Computed values

formula & system & method & remark & smallest bond length d(O–Si) [Å] & length of the longest oxygen–silicon bond [Å] & surface–adsorbate O–Hf bond length [Å] \\
\hline
amorphous SiO2 with a surface Si-CH3 density of 4.1 nm⁻² & surface O atom (bonded to 2 Si, and to Hf of the adsorbate; 1.5 Å below the adsorbate-free surface's top heavy atom; one of 2 alike) beside intact adsorbed HfI4, adsorbed at a surface density of 0.69 × 10¹⁴ per cm² & r2SCAN+rVV10 & one small patch, and a learned potential made the glass; at best metastable, as a reacted form is lower & 1.63 & 1.67 & 2.34 \\